## A-type La2O3, Fe substituting for La (FeLa), charge +1, spin 3, about Cs symmetry, nucleus: La with 7 O at 2.31 to 2.68 Å, 5.97 Å from the atom with the most spin
PBEsol on HSE06 geometries results
remark: hardly checked against measurements for such a metal; not a gapped ground state in this method; the isotropic part lacks core polarization
¹³⁹La Fermi contact hyperfine coupling: -3.30 MHz
anisotropic HF constant b of ¹³⁹La (defined by A∥ = a + 2b): 3.91 MHz